First-principles data

Formula & Case & Method & Remark & Result \\
\hline
an isolated pair of neutral O and Sb atoms & lowest electronic state found, relative to the separate atoms & scalar-relativistic Hartree-Fock & not checked against measurements & pair potential V(r) at r = 0.2 Å 7614.0 eV; pair potential V(r) at r = 0.25 Å 4699.9 eV; pair potential V(r) at r = 0.3 Å 3089.2 eV; pair potential V(r) at r = 0.35 Å 2149.3 eV; pair potential V(r) at r = 0.4 Å 1553.2 eV; pair potential V(r) at r = 0.45 Å 1138.3 eV \\
isolated neutral Ar–Ba atom pair & lowest potential curve found, separated-atom asymptote set to zero & scalar-relativistic PBE0 & not checked against measurements & pair potential V(r) at r = 0.25 Å 10262.1 eV; pair potential V(r) at r = 0.3 Å 6698.0 eV; pair potential V(r) at r = 0.35 Å 4516.2 eV; pair potential V(r) at r = 0.4 Å 3177.2 eV; pair potential V(r) at r = 0.45 Å 2316.0 eV; pair potential V(r) at r = 0.5 Å 1734.2 eV \\
isolated neutral Sn–Ir atom pair & lowest potential curve found, separated-atom asymptote set to zero & scalar-relativistic Hartree-Fock & not checked against measurements; lacks spin-orbit coupling, which matters here & pair potential V(r) at r = 1.1 Å 199.4 eV; pair potential V(r) at r = 1.2 Å 130.5 eV; pair potential V(r) at r = 1.3 Å 86.14 eV; pair potential V(r) at r = 1.4 Å 56.50 eV; pair potential V(r) at r = 1.5 Å 36.85 eV; pair potential V(r) at r = 1.6 Å 23.84 eV \\
isolated neutral N–Nb atom pair & lowest potential curve found, separated-atom asymptote set to zero & scalar-relativistic CCSD(T) & not checked against measurements & pair potential V(r) at r = 1.4 Å -3.576 eV; pair potential V(r) at r = 1.5 Å -5.388 eV \\
isolated neutral Zr–Pt atom pair & lowest potential curve found, separated-atom asymptote set to zero & scalar-relativistic r2SCAN & not checked against measurements; r2SCAN's free Zr atom has a configuration that isn't the lowest in CCSD(T); lacks spin-orbit coupling, which matters here & pair potential V(r) at r = 1.8 Å -1.175 eV; pair potential V(r) at r = 2 Å -4.584 eV \\
isolated neutral Ru–Cs atom pair & lowest potential curve found, separated-atom asymptote set to zero & scalar-relativistic MP2 & not checked against measurements & pair potential V(r) at r = 0.35 Å 9005.4 eV; pair potential V(r) at r = 0.4 Å 6226.1 eV; pair potential V(r) at r = 0.45 Å 4502.1 eV; pair potential V(r) at r = 0.5 Å 3343.1 eV; pair potential V(r) at r = 0.6 Å 1902.4 eV; pair potential V(r) at r = 0.7 Å 1099.6 eV \\
isolated neutral Be–Bi atom pair & lowest potential curve found, separated-atom asymptote set to zero & scalar-relativistic CCSD(T) & not checked against measurements; lacks spin-orbit coupling, which matters here & pair potential V(r) at r = 1.4 Å 11.99 eV; pair potential V(r) at r = 1.5 Å 7.907 eV; pair potential V(r) at r = 1.6 Å 4.984 eV; pair potential V(r) at r = 1.8 Å 1.670 eV; pair potential V(r) at r = 2 Å 0.225 eV; pair potential V(r) at r = 2.2 Å -0.257 eV \\
isolated neutral F–Kr atom pair & lowest potential curve found, separated-atom asymptote set to zero & scalar-relativistic ωB97M-V & not checked against measurements & pair potential V(r) at r = 1.6 Å 3.307 eV; pair potential V(r) at r = 1.8 Å 1.197 eV; pair potential V(r) at r = 2 Å 0.333 eV; pair potential V(r) at r = 2.2 Å 0.029 eV; pair potential V(r) at r = 2.4 Å -0.055 eV \\
isolated neutral He–Cu atom pair & lowest potential curve found, separated-atom asymptote set to zero & scalar-relativistic Hartree-Fock & not checked against measurements & pair potential V(r) at r = 0.6 Å 70.57 eV; pair potential V(r) at r = 0.7 Å 42.39 eV; pair potential V(r) at r = 0.8 Å 25.74 eV; pair potential V(r) at r = 0.9 Å 15.74 eV; pair potential V(r) at r = 1 Å 9.766 eV; pair potential V(r) at r = 1.1 Å 6.212 eV \\
an isolated pair of neutral Na and Mo atoms & lowest electronic state found, relative to the separate atoms & scalar-relativistic LDA & not checked against measurements & pair potential V(r) at r = 0.5 Å 929.2 eV; pair potential V(r) at r = 0.6 Å 510.2 eV; pair potential V(r) at r = 0.7 Å 296.2 eV; pair potential V(r) at r = 0.8 Å 184.6 eV; pair potential V(r) at r = 0.9 Å 121.5 eV; pair potential V(r) at r = 1 Å 81.72 eV \\
isolated neutral V–Se atom pair & lowest potential curve found, separated-atom asymptote set to zero & scalar-relativistic r2SCAN & not checked against measurements; r2SCAN's free V atom has a configuration that isn't the lowest in CCSD(T) & pair potential V(r) at r = 1.5 Å 8.905 eV; pair potential V(r) at r = 1.6 Å 3.851 eV; pair potential V(r) at r = 1.8 Å -1.627 eV; pair potential V(r) at r = 2 Å -3.656 eV \\
isolated neutral Li–Mg atom pair & lowest potential curve found, separated-atom asymptote set to zero & scalar-relativistic ωB97M-V & not checked against measurements & pair potential V(r) at r = 0.25 Å 588.0 eV; pair potential V(r) at r = 0.3 Å 413.7 eV; pair potential V(r) at r = 0.35 Å 309.6 eV; pair potential V(r) at r = 0.4 Å 239.1 eV; pair potential V(r) at r = 0.45 Å 185.2 eV; pair potential V(r) at r = 0.5 Å 143.1 eV \\
isolated neutral Ga–Kr atom pair & lowest potential curve found, separated-atom asymptote set to zero & scalar-relativistic r2SCAN & not checked against measurements & pair potential V(r) at r = 2 Å 3.171 eV; pair potential V(r) at r = 2.2 Å 1.589 eV; pair potential V(r) at r = 2.4 Å 0.780 eV; pair potential V(r) at r = 2.6 Å 0.364 eV; pair potential V(r) at r = 2.8 Å 0.153 eV; pair potential V(r) at r = 3 Å 0.050 eV \\
isolated neutral Ca–Rb atom pair & lowest potential curve found, separated-atom asymptote set to zero & scalar-relativistic LDA & not checked against measurements & pair potential V(r) at r = 0.6 Å 765.8 eV; pair potential V(r) at r = 0.7 Å 480.9 eV; pair potential V(r) at r = 0.8 Å 314.0 eV; pair potential V(r) at r = 0.9 Å 207.2 eV; pair potential V(r) at r = 1 Å 138.4 eV; pair potential V(r) at r = 1.1 Å 95.12 eV \\
isolated neutral V–V atom pair & lowest potential curve found, separated-atom asymptote set to zero & scalar-relativistic ωB97M-V & not checked against measurements & pair potential V(r) at r = 0.2 Å 9955.3 eV; pair potential V(r) at r = 0.25 Å 6181.7 eV; pair potential V(r) at r = 0.3 Å 3978.3 eV; pair potential V(r) at r = 0.35 Å 2658.7 eV; pair potential V(r) at r = 0.4 Å 1851.9 eV; pair potential V(r) at r = 0.45 Å 1341.6 eV \\
isolated neutral P–Pd atom pair & lowest potential curve found, separated-atom asymptote set to zero & scalar-relativistic r2SCAN & not checked against measurements & pair potential V(r) at r = 0.6 Å 727.8 eV; pair potential V(r) at r = 0.7 Å 443.0 eV; pair potential V(r) at r = 0.8 Å 275.2 eV; pair potential V(r) at r = 0.9 Å 165.8 eV; pair potential V(r) at r = 1 Å 99.06 eV; pair potential V(r) at r = 1.1 Å 59.44 eV \\
isolated neutral Ti–Sr atom pair & lowest potential curve found, separated-atom asymptote set to zero & scalar-relativistic CCSD(T) & not checked against measurements & pair potential V(r) at r = 1.5 Å 18.17 eV; pair potential V(r) at r = 1.6 Å 12.53 eV; pair potential V(r) at r = 1.8 Å 6.273 eV; pair potential V(r) at r = 2 Å 3.373 eV; pair potential V(r) at r = 2.6 Å 0.986 eV \\
isolated neutral H–Ba atom pair & lowest potential curve found, separated-atom asymptote set to zero & scalar-relativistic Hartree-Fock & not checked against measurements & pair potential V(r) at r = 0.6 Å 95.64 eV; pair potential V(r) at r = 0.7 Å 60.84 eV; pair potential V(r) at r = 0.8 Å 39.17 eV; pair potential V(r) at r = 0.9 Å 25.59 eV; pair potential V(r) at r = 1 Å 16.95 eV; pair potential V(r) at r = 1.1 Å 11.32 eV \\
isolated neutral Br–Rb atom pair & lowest potential curve found, separated-atom asymptote set to zero & scalar-relativistic ωB97M-V & not checked against measurements & pair potential V(r) at r = 2.2 Å -0.860 eV; pair potential V(r) at r = 2.4 Å -2.715 eV \\
isolated neutral Mo–Ag atom pair & lowest potential curve found, separated-atom asymptote set to zero & scalar-relativistic CCSD(T) & not checked against measurements & pair potential V(r) at r = 1 Å 206.0 eV; pair potential V(r) at r = 1.1 Å 130.3 eV; pair potential V(r) at r = 1.2 Å 84.07 eV; pair potential V(r) at r = 1.3 Å 54.99 eV; pair potential V(r) at r = 1.4 Å 36.50 eV; pair potential V(r) at r = 1.5 Å 24.13 eV \\
isolated neutral Br–Tl atom pair & lowest potential curve found, separated-atom asymptote set to zero & scalar-relativistic r2SCAN & not checked against measurements; lacks spin-orbit coupling, which matters here & pair potential V(r) at r = 1.8 Å 5.344 eV; pair potential V(r) at r = 2 Å -0.226 eV; pair potential V(r) at r = 2.2 Å -2.770 eV \\
isolated neutral Cl–Kr atom pair & lowest potential curve found, separated-atom asymptote set to zero & scalar-relativistic Hartree-Fock & not checked against measurements & pair potential V(r) at r = 1.8 Å 7.815 eV; pair potential V(r) at r = 2 Å 4.133 eV; pair potential V(r) at r = 2.2 Å 2.212 eV; pair potential V(r) at r = 2.4 Å 1.197 eV; pair potential V(r) at r = 2.6 Å 0.647 eV; pair potential V(r) at r = 2.8 Å 0.347 eV \\
an isolated pair of neutral I and Os atoms & lowest electronic state found, relative to the separate atoms & scalar-relativistic CCSD(T) & not checked against measurements & pair potential V(r) at r = 1.1 Å 210.8 eV \\
an isolated pair of neutral Se and Au atoms & lowest electronic state found, relative to the separate atoms & scalar-relativistic MP2 & not checked against measurements & pair potential V(r) at r = 1.8 Å 1.815 eV; pair potential V(r) at r = 2 Å -1.385 eV; pair potential V(r) at r = 2.2 Å -2.278 eV \\